Calculated properties

With GLLB-SC, we obtain for ordered Ge₀.₅Si₀.₅O₂ in P2₁ an effective mass of electrons of 0.67 mₑ.
With DFT (PBE), we obtain for delafossite TaCuN₂ in R-3m (remark: doubtful) an effective mass of electrons of 0.34 mₑ.